First-principles data

1. Rh2SnPb3 in Pn-3m: r²SCAN volumetric mass density 11.16 g/cm^3, mean NN distance 2.838 Å, unit-cell edge length a 6.554 Å, average distance d_avg from Sn to the 4 nearest atoms 2.838 Å, average distance d_avg from Pb to the 4 nearest atoms 2.838 Å
2. chalcopyrite AuInTe2: HSE formation energy from the elements -0.33 eV per atom
3. VCo3Al2 in P4/mmm, +1.2% uniaxial strain along [001]: DFT-LDA magnetization M 0.12 Bohr magnetons per atom
4. yttrium scandium germanide Y3ScGe4 in Cm: r²SCAN formation energy from the elements -0.95 eV per atom
5. Hf4AsN2S in P-6m2: r²SCAN calculated electronic band gap 0.00 eV
6. ordered Ge0.625Si0.375 in Cm, (010) plane strained biaxially by -2%: GGA-PBEsol (remark: doubtful: the gap is so narrow that the bands may be crossed or inverted) calculated lowest direct bandgap 0.424 eV
7. calcium silver germanide CaAg3Ge in P4mm: r²SCAN density of states within about 0.2 eV of the Fermi energy 0.457 states/eV per atom, unscreened plasma energy averaged over polarisation directions 5.060 eV, in-plane Drude plasma frequency 5.009 eV, Drude plasma energy ħω_p along the c axis 5.159 eV, direction-averaged ρλ 14.46 10⁻¹⁶ Ω m², bulk resistivity × MFP, basal plane 14.66 10⁻¹⁶ Ω m²
8. strontium aluminum bismuth oxide Sr2AlBiO6 in I4/m: SevenNet-0 (machine-learned potential) (remark: without LO-TO splitting) highest optical phonon frequency at Γ 630 cm-1